Simulation summary

We ran ωB97M-V//r²SCAN+rVV10 on the reaction MoOCl4 → MoOCl3* + Cl* on hydroxylated monoclinic HfO₂(1̄11) slab with a terminal OH density of 2.3 nm⁻² and a bridging OH density of 2.3 nm⁻² (in-plane cell area 1.31 nm²) (remark: r2SCAN+rVV10 missed its lab check on barriers; a higher saddle may lie on the way; a lower path may exist; other bonds change too) and found that its energy of the transition state with respect to the separated reactants is -2.13 eV.